Calculated properties

Cs2GdYO4 (space group P-3m1) / r²SCAN / electron density of states mass: 1.2 m_e / effective density of conduction states at 300 K: 3.4e+19 per cm³ / distance to the next conduction band of its spin: 0.03 eV / hole mass: 7.3 m_e / hole density of states mass: 5.6 m_e / effective density of valence states at 300 K: 3.4e+20 per cm³
cubic NaClO3 / r²SCAN / electron density of states mass: 24 m_e / effective density of conduction states at 300 K: 2.9e+21 per cm³ / distance to the next conduction band: 0.00 eV / hole mass: 9.3 m_e / hole density of states mass: 21 m_e / effective density of valence states at 300 K: 2.4e+21 per cm³
Li5FeF8 (space group Cmmm) / r²SCAN+U / electron density of states mass: 48 m_e / effective density of conduction states at 300 K: 8.3e+21 per cm³ / distance to the next conduction band of its spin: 0.01 eV / hole density of states mass: 26 m_e / effective density of valence states at 300 K: 3.3e+21 per cm³ / distance to the next valence band of its spin: 0.16 eV
C6H4N2O7 (space group P21) / r²SCAN+rVV10 / electron density of states mass: 12 m_e / effective density of conduction states at 300 K: 1e+21 per cm³ / distance to the next conduction band: 0.00 eV / hole mass: 7.3 m_e / hole density of states mass: 11 m_e / effective density of valence states at 300 K: 9.4e+20 per cm³